DFT results

Crystal, Space group, Case, Method, "Distance from the P atom to its nearest neighbour, Ga (charge +1) [Å]", "Distance from the P atom to its nearest neighbour, As (charge 0) [Å]", "Distance from the P atom to its nearest neighbour, Ga (charge -1) [Å]"
luzonite Ga3AlAs4, P-43m, "P in an interstitial position (P(i)), alloy with ordered site occupancies", r2SCAN, 2.24, 2.23, 2.24